crystal  system  method  remark  result
amorphous In-Ga oxide (In:Ga = 1:2)  O atom (bonded to 3 In and 1 Ga; 3.90 Å from the defect) at interstitial H (charge +1; as a hydroxyl; nearest metals Ga at 2.3 Å, In at 2.5 Å, In at 2.5 Å, Ga at 2.7 Å and Ga at 2.9 Å)  HSE06 on r2SCAN geometries  such values missed their lab check; a learned potential made the glass  C_Q (e²qQ/h) of ¹⁷O -3.26 MHz
a-InGaZnO (In:Ga:Zn = 2:1:2)  O atom (bonded to 1 Ga and 3 Zn at 1.90 to 2.08 Å), defect-free, melt-quenched sample 1  LAK on r2SCAN geometries  such values missed their lab check; a learned potential made the glass  C_Q (e²qQ/h) of ¹⁷O -2.37 MHz
amorphous In-Zn-O with In:Zn = 1:1  O atom (bonded to 3 In and 1 Zn; 3.64 Å from the defect) at an O vacancy holding one H (charge +1; as H on metal; the missing O was bonded to 3 In and 1 Zn; nearest metals In at 2.0 Å, In at 2.3 Å, In at 2.5 Å, Zn at 2.6 Å and Zn at 2.6 Å)  r2SCAN  such values missed their lab check; a learned potential made the glass  C_Q (e²qQ/h) of ¹⁷O 2.00 MHz; asymmetry parameter η of the electric field gradient tensor 0.53
a-InGaZnO (In:Ga:Zn = 1:3:2)  O atom (bonded to 1 In and 2 Ga at 1.84 to 2.14 Å) (the lower in coupling of 2 such), defect-free, melt-quenched sample 5  r2SCAN with semicore states  such values missed their lab check; a learned potential made the glass  C_Q (e²qQ/h) of ¹⁷O 5.92 MHz
amorphous InGaZnO$_{4}$ generated with a cooling rate of 3 K/ps  O atom (bonded to 1 In, 1 Ga and 1 Zn; 2.75 Å from the defect) at interstitial H (charge -1; as H on metal; nearest metals Zn at 1.7 Å, In at 1.8 Å, In at 2.8 Å, Ga at 3.3 Å and Zn at 3.5 Å)  r2SCAN  such values missed their lab check; a learned potential made the glass; usually not the lowest form at this charge  C_Q (e²qQ/h) of ¹⁷O 5.33 MHz; asymmetry parameter η of the electric field gradient tensor 0.38
a-InGaZnO (In:Ga:Zn = 2:2:1)  O atom (bonded to 2 In and 1 Ga; 3.12 Å from the defect) at interstitial H (charge -1; as a hydroxyl; nearest metals Ga at 2.3 Å, Ga at 2.8 Å, In at 2.9 Å, Zn at 2.9 Å and In at 3.3 Å)  r2SCAN  such values missed their lab check; a learned potential made the glass; metals trap two of the electrons, and in HSE06 such forms are almost never as stable as charge +1; includes a lasting rearrangement of the glass  C_Q (e²qQ/h) of ¹⁷O 4.08 MHz; asymmetry parameter η of the electric field gradient tensor 0.79
a-InGaZnO (In:Ga:Zn = 2:3:1)  O atom (bonded to 2 In and 1 Ga; 3.56 Å from the defect) at an O vacancy holding one H (charge +1; as H on metal; the missing O was bonded to 2 In, 1 Ga and 1 Zn; nearest metals Ga at 1.8 Å, In at 2.1 Å, Zn at 2.5 Å, In at 2.5 Å and In at 3.6 Å)  HSE06 on r2SCAN geometries  such values missed their lab check; a learned potential made the glass  C_Q (e²qQ/h) of ¹⁷O 6.08 MHz
a-InGaZnO (In:Ga:Zn = 5:1:6)  O atom (bonded to 3 In and 1 Zn at 1.95 to 2.30 Å), defect-free, melt-quenched sample 1  r2SCAN  such values missed their lab check; a learned potential made the glass  C_Q (e²qQ/h) of ¹⁷O 2.87 MHz; asymmetry parameter η of the electric field gradient tensor 0.60
a-InGaZnO (In:Ga:Zn = 4:1:1)  O atom (bonded to 3 In and 1 Ga at 1.86 to 2.44 Å), defect-free, melt-quenched sample 4  r2SCAN  such values missed their lab check; a learned potential made the glass  C_Q (e²qQ/h) of ¹⁷O -3.12 MHz; asymmetry parameter η of the electric field gradient tensor 0.70
amorphous In-Ga-Zn oxide (In:Ga:Zn = 2:1:1)  O atom (bonded to 3 In and 1 Ga; 2.75 Å from the defect) at an O vacancy (charge 0; the missing O was bonded to 3 In and 1 Zn; nearest metals Zn at 1.8 Å, In at 1.9 Å, In at 2.1 Å, In at 2.2 Å and In at 3.6 Å)  r2SCAN  such values missed their lab check; a learned potential made the glass; includes a lasting rearrangement of the glass  C_Q (e²qQ/h) of ¹⁷O -2.81 MHz; asymmetry parameter η of the electric field gradient tensor 0.68
amorphous In-Zn-O with In:Zn = 1:3  O atom (bonded to 2 In and 2 Zn; 3.39 Å from the defect) at interstitial H (charge -1; as a hydroxyl; nearest metals In at 2.4 Å, Zn at 2.5 Å, Zn at 2.6 Å, Zn at 2.8 Å and Zn at 2.9 Å)  LAK on r2SCAN geometries  such values missed their lab check; a learned potential made the glass; it may ionize in a larger cell; metals trap two of the electrons, and in HSE06 such forms are almost never as stable as charge +1; includes a lasting rearrangement of the glass  C_Q (e²qQ/h) of ¹⁷O 1.54 MHz
a-InGaZnO (In:Ga:Zn = 3:1:2)  O atom (bonded to 1 In, 2 Ga and 1 Zn; 3.11 Å from the defect) at an O vacancy holding one H (charge -1; as H on metal; the missing O was bonded to 2 In and 1 Ga; nearest metals In at 2.0 Å, In at 2.3 Å, Ga at 2.4 Å, Ga at 3.0 Å and Zn at 3.5 Å)  HSE06 on r2SCAN geometries  such values missed their lab check; a learned potential made the glass; metals trap two of the electrons, and in HSE06 such forms are almost never as stable as charge +1  C_Q (e²qQ/h) of ¹⁷O -2.75 MHz
a-InGaZnO (In:Ga:Zn = 1:1:2)  O atom (bonded to 2 In and 1 Ga; 3.56 Å from the defect) at an O vacancy (charge +2; the missing O was bonded to 2 In and 2 Zn; nearest metals Zn at 2.0 Å, In at 2.4 Å, In at 2.4 Å, Zn at 3.0 Å and Ga at 3.4 Å)  r2SCAN  such values missed their lab check; a learned potential made the glass; includes a lasting rearrangement of the glass  C_Q (e²qQ/h) of ¹⁷O -3.68 MHz; asymmetry parameter η of the electric field gradient tensor 0.62
amorphous Ga-Zn-O with Ga:Zn = 2:1  O atom (bonded to 1 Ga and 2 Zn; 3.65 Å from the defect) at interstitial H (charge -1; as a hydroxyl; nearest metals Ga at 2.4 Å, Ga at 2.4 Å, Ga at 2.5 Å, Ga at 2.5 Å and Ga at 2.6 Å)  LAK on r2SCAN geometries  such values missed their lab check; a learned potential made the glass; metals trap two of the electrons, and in HSE06 such forms are almost never as stable as charge +1  C_Q (e²qQ/h) of ¹⁷O 5.00 MHz
amorphous In-Zn-O with In:Zn = 1:5  O atom (bonded to 4 Zn; to 5 Zn without the defect; 3.43 Å from the defect) at interstitial H (charge +1; as a hydroxyl; nearest metals Zn at 2.4 Å, Zn at 2.4 Å, Zn at 2.6 Å, Zn at 2.7 Å and Zn at 2.7 Å)  LAK on r2SCAN geometries  such values missed their lab check; a learned potential made the glass  C_Q (e²qQ/h) of ¹⁷O 1.68 MHz
amorphous In-Ga-Zn oxide (In:Ga:Zn = 5:1:3)  O atom (bonded to 2 In and 1 Ga; 3.30 Å from the defect) at an O vacancy holding one H (charge +1; as H on metal; the missing O was bonded to 1 Ga and 2 Zn; nearest metals Ga at 1.8 Å, Zn at 2.0 Å, Zn at 2.3 Å, Zn at 2.9 Å and Zn at 3.2 Å)  r2SCAN  such values missed their lab check; a learned potential made the glass  C_Q (e²qQ/h) of ¹⁷O -4.05 MHz; asymmetry parameter η of the electric field gradient tensor 0.82
a-InGaZnO (In:Ga:Zn = 4:2:3)  O atom (bonded to 1 In, 1 Ga and 1 Zn; 2.50 Å from the defect) at an O vacancy holding one H (charge -1; as H on metal; the missing O was bonded to 2 In and 2 Ga; nearest metals In at 1.5 Å, Zn at 1.7 Å, In at 2.3 Å, Ga at 2.8 Å and Ga at 3.7 Å)  HSE06 on r2SCAN geometries  such values missed their lab check; a learned potential made the glass; metals trap two of the electrons, and in HSE06 such forms are almost never as stable as charge +1  C_Q (e²qQ/h) of ¹⁷O 6.15 MHz
amorphous In-Ga-O with In:Ga = 2:1  O atom (bonded to 3 In and 1 Ga; 2.97 Å from the defect) at an O vacancy holding two H (charge +2; as one H on metal and a hydroxyl; the missing O was bonded to 4 In; nearest metals In at 2.1 Å, In at 2.2 Å, In at 2.3 Å, In at 2.6 Å and In at 3.6 Å)  LAK on r2SCAN geometries  such values missed their lab check; a learned potential made the glass  C_Q (e²qQ/h) of ¹⁷O 2.03 MHz
a-InGaZnO (In:Ga:Zn = 3:1:1)  O atom (bonded to 1 In and 2 Ga; 3.90 Å from the defect) at an O vacancy (charge 0; the missing O was bonded to 2 In and 1 Zn; nearest metals In at 1.7 Å, Zn at 1.8 Å, In at 1.9 Å, In at 3.3 Å and Zn at 3.3 Å)  HSE06 on r2SCAN geometries  such values missed their lab check; a learned potential made the glass; it may ionize in a larger cell; includes a lasting rearrangement of the glass  C_Q (e²qQ/h) of ¹⁷O 3.53 MHz
amorphous In-Ga-O with In:Ga = 1:1  O atom (bonded to 3 In; to 3 In and 1 Ga without the defect; 3.04 Å from the defect) at an O vacancy holding one H (charge -1; as H on metal; the missing O was bonded to 4 In; nearest metals In at 2.1 Å, In at 2.3 Å, In at 2.3 Å, In at 2.6 Å and Ga at 3.1 Å)  r2SCAN  such values missed their lab check; a learned potential made the glass; it may ionize in a larger cell; metals trap two of the electrons, and in HSE06 such forms are almost never as stable as charge +1  C_Q (e²qQ/h) of ¹⁷O 3.94 MHz; asymmetry parameter η of the electric field gradient tensor 0.50
amorphous In-Ga-Zn oxide (In:Ga:Zn = 1:4:1)  O atom (bonded to 1 In and 2 Ga; 2.73 Å from the defect) at an O vacancy holding two H (charge 0; as two H on metals; the missing O was bonded to 1 In and 2 Ga; nearest metals Ga at 2.1 Å, Ga at 2.4 Å, In at 2.5 Å, Ga at 2.9 Å and Ga at 3.3 Å)  LAK on r2SCAN geometries  such values missed their lab check; a learned potential made the glass  C_Q (e²qQ/h) of ¹⁷O 4.18 MHz
non-crystalline In$_{2}$O$_{3}$  O atom (bonded to 3 In; 2.63 Å from the defect) at an O vacancy (charge +2; the missing O was bonded to 4 In; nearest metals In at 2.2 Å, In at 2.3 Å, In at 2.3 Å, In at 2.7 Å and In at 3.6 Å)  HSE06 on r2SCAN geometries  such values missed their lab check; a learned potential made the glass; includes a lasting rearrangement of the glass  C_Q (e²qQ/h) of ¹⁷O 5.53 MHz
amorphous Ga-Zn-O with Ga:Zn = 1:1  O atom (bonded to 2 Ga and 1 Zn; 3.28 Å from the defect) at an O vacancy holding one H (charge -1; as H on metal; the missing O was bonded to 3 Ga; nearest metals Ga at 1.8 Å, Ga at 1.9 Å, Ga at 2.3 Å, Zn at 3.1 Å and Zn at 3.2 Å)  HSE06 on r2SCAN geometries  such values missed their lab check; a learned potential made the glass; metals trap two of the electrons, and in HSE06 such forms are almost never as stable as charge +1  C_Q (e²qQ/h) of ¹⁷O 4.91 MHz
amorphous Ga-Zn-O with Ga:Zn = 1:2  O atom (bonded to 1 Ga and 3 Zn; 3.72 Å from the defect) at interstitial H (charge -1; as H on metal; nearest metals Zn at 1.6 Å, Zn at 1.7 Å, Zn at 2.9 Å, Ga at 3.0 Å and Zn at 3.2 Å)  HSE06 on r2SCAN geometries  such values missed their lab check; a learned potential made the glass; usually not the lowest form at this charge  C_Q (e²qQ/h) of ¹⁷O -1.82 MHz
amorphous In-Zn-O with In:Zn = 5:1  O atom (bonded to 2 In and 2 Zn; 3.62 Å from the defect) at interstitial H (charge +1; as a hydroxyl; nearest metals In at 2.4 Å, Zn at 2.5 Å, In at 2.6 Å, Zn at 2.9 Å and In at 3.2 Å)  r2SCAN  such values missed their lab check; a learned potential made the glass  C_Q (e²qQ/h) of ¹⁷O 1.22 MHz; asymmetry parameter η of the electric field gradient tensor 0.57
a-InGaZnO (In:Ga:Zn = 1:1:4)  O atom (bonded to 1 In and 3 Zn; 3.14 Å from the defect) at interstitial H (charge +1; as a hydroxyl; nearest metals Zn at 2.4 Å, Ga at 2.5 Å, Zn at 2.7 Å, Zn at 2.7 Å and Zn at 2.7 Å)  HSE06 on r2SCAN geometries  such values missed their lab check; a learned potential made the glass; includes a lasting rearrangement of the glass  C_Q (e²qQ/h) of ¹⁷O 2.02 MHz
amorphous Ga-Zn-O with Ga:Zn = 5:1  O atom (bonded to 3 Ga; 3.01 Å from the defect) at an O vacancy holding two H (charge +2; as one H on metal and a hydroxyl; the missing O was bonded to 2 Ga and 2 Zn; nearest metals Ga at 1.8 Å, Zn at 2.2 Å, Ga at 2.3 Å, Zn at 2.5 Å and Ga at 3.2 Å)  r2SCAN  such values missed their lab check; a learned potential made the glass  C_Q (e²qQ/h) of ¹⁷O 5.92 MHz; asymmetry parameter η of the electric field gradient tensor 0.31
non-crystalline Ga$_{2}$O$_{3}$  O atom (bonded to 3 Ga at 1.83 to 1.93 Å), defect-free, melt-quenched sample 3  r2SCAN with semicore states  such values missed their lab check; a learned potential made the glass  C_Q (e²qQ/h) of ¹⁷O 5.58 MHz
a-InGaZnO (In:Ga:Zn = 10:1:1)  O atom (bonded to 4 In; 2.58 Å from the defect) at interstitial H (charge -1; as a hydroxyl; nearest metals Zn at 2.5 Å, In at 2.6 Å, In at 2.6 Å, In at 3.0 Å and In at 3.3 Å)  LAK on r2SCAN geometries  such values missed their lab check; a learned potential made the glass; it may ionize in a larger cell; metals trap two of the electrons, and in HSE06 such forms are almost never as stable as charge +1  C_Q (e²qQ/h) of ¹⁷O 1.62 MHz
amorphous In-Ga oxide (In:Ga = 1:5)  O atom (bonded to 3 Ga; 3.37 Å from the defect) at an O vacancy (charge +2; the missing O was bonded to 3 Ga; nearest metals Ga at 2.0 Å, Ga at 2.1 Å, Ga at 2.5 Å, In at 3.0 Å and Ga at 3.3 Å)  HSE06 on r2SCAN geometries  such values missed their lab check; a learned potential made the glass  C_Q (e²qQ/h) of ¹⁷O 4.76 MHz